Simulation summary

Q: What does DFT (LDA) give for Pt3SSe2Te3 (space group #156) (+1% uniaxial deformation along [1-100])?
A: The DOS near EF (about ±0.2 eV) is 0.348 states/eV per atom.

Q: What does DFT (r2SCAN) give for In2PSb (space group #12)?
A: The mean atomic volume is 24.4 Å³/atom.

Q: What does DFT (PBEsol) give for YInTe2 (space group #38)?
A: The formation enthalpy is -0.97 eV atom⁻¹.

Task: estimate the HISS result for PtAsTe (space group Pmn21).
Answer: mean atomic volume 21.8 Å³/atom